Calculated properties

r²SCAN predicts that an O atom (bonded to 2 Ga and 1 Zn; 2.28 Å from the defect) at an O vacancy (charge +2; the missing O was bonded to 1 In, 1 Ga and 1 Zn; nearest metals Ga at 1.7 Å, Zn at 2.4 Å, In at 2.9 Å, Zn at 3.1 Å and In at 3.6 Å) in a-InGaZnO4 (cooling rate 270 K/ps) (remark: not checked against measurements; a learned potential made the glass; the structure isn't a minimum in HSE06; without the cell's charged background, about 0.2 eV higher per unit of positive charge; with the core hole its sign may differ) has an initial-state O 1s core-level binding energy shift relative to the O average in the defect-free film of 0.23 eV and an O 1s BE shift (initial state only, same atom, defective minus pristine) of 0.11 eV.